First-principles data

Au1 In2 Ni2 (P4/mbm), (1 0 1) surface plane, film thickness 12.0 Å
functional: r2SCAN+rVV10
remark: doubtful: it includes the strain energy of another functional's geometry
surface formation energy: 1.47 J/m2